Computed values

We ran r²SCAN on Ru2Sn3Sr in Cmcm and found that its bulk resistivity times mean free path along the axis where the product is largest is 23.1 ×10⁻¹⁶ Ω m².
We ran r²SCAN+rVV10 on barium titanium selenide in Cmc21 and found that its bulk resistivity times mean free path along the axis where the product is largest is 435 ×10⁻¹⁶ Ω m².
When Ba3Rh2IrO9 in R-3m is calculated with r²SCAN, the bulk resistivity times mean free path along the axis where the product is largest is 66.3 ×10⁻¹⁶ Ω m² and the transport spin polarization is -96 %.
When Ru5Sc6Sn in Immm is calculated with r²SCAN, the bulk resistivity times mean free path along the axis where the product is largest is 33.9 ×10⁻¹⁶ Ω m².
We ran r²SCAN on Al3Au6Sr in P1 and found that its bulk resistivity times mean free path along the axis where the product is largest is 25.0 ×10⁻¹⁶ Ω m².
We ran r²SCAN on Bi6Ti6Zr in P6/mmm and found that its bulk resistivity times mean free path along the axis where the product is largest is 26.9 ×10⁻¹⁶ Ω m².
When CaCoP in C2/m is calculated with r²SCAN, the bulk resistivity times mean free path along the axis where the product is largest is 64.0 ×10⁻¹⁶ Ω m².
We ran r²SCAN on C3Cr2Er2 in C2/m and found that its bulk resistivity times mean free path along the axis where the product is largest is 54.3 ×10⁻¹⁶ Ω m².
We ran r²SCAN on AgSrZn in P-6m2 and found that its bulk resistivity times mean free path along the axis where the product is largest is 17.3 ×10⁻¹⁶ Ω m².
When Co3Pt in I4/mmm is calculated with r²SCAN, the bulk resistivity times mean free path along the axis where the product is largest is 9.47 ×10⁻¹⁶ Ω m² and the transport spin polarization is 49 %.
We ran r²SCAN on AuBa4N in Cmcm and found that its bulk resistivity times mean free path along the axis where the product is largest is 60.3 ×10⁻¹⁶ Ω m².
When CGaY3 in Imma is calculated with r²SCAN, the bulk resistivity times mean free path along the axis where the product is largest is 190 ×10⁻¹⁶ Ω m².